First-principles data

[PBEsol] polar o-ZrO2 with 6.25% of the cations replaced by Al and 1.56% of the O sites left vacant as compensation, (001) film at -3% biaxial strain, one quasi-random Zr30Al2O63 cell, uniform polarization reversal through the tetragonal structure (remark: the same calculation in r2SCAN+rVV10 missed its lab check; real films switch at far lower fields): intrinsic coercive field from the maximum slope of the switching path, forward = 9.5 MV/cm, backward intrinsic coercive field (maximum-slope estimate from the switching path) = 6.4 MV/cm
[HSEsol] corundum (Al2O3), Ga_Al center, in its lowest form at each charge (remark: not checked against measurements): relaxation volume of the defect with charge 0 = 2.7 Å^3, dE_f/dε for biaxial strain in the (001) plane, tension positive, q = 0 = -77 meV/%, strain derivative of the defect formation energy under uniaxial tension along [100], charge state 0 = -27 meV/%
[r²SCAN + a Boltzmann size-effect model] AgInLi2 (space group No. 216), averaged over orientations, single crystal with fully diffuse surfaces (remark: not checked against measurements; its bulk resistivity comes from a calculation that missed its lab check): thin-film resistivity at 295 K and 5 nm thickness = 16.9 μΩ-cm, thin-film resistivity at 295 K and 10 nm thickness = 12.5 μΩ-cm, thin-film resistivity at 295 K and 20 nm thickness = 10.1 μΩ-cm, thin-film resistivity at 295 K and 50 nm thickness = 8.70 μΩ-cm
[DD-RSH-CAM] B-O5Ta2, F_O center, on the 8f site with 2 Ta neighbours at a mean 1.92 Å: shortest F–Ta separation, defect charge +1 = 2.00 angstrom, F off-site displacement, q = +1 = 0.06 angstrom, shortest F–Ta separation, defect charge 0 = 2.05 angstrom, F off-site displacement, q = 0 = 0.10 angstrom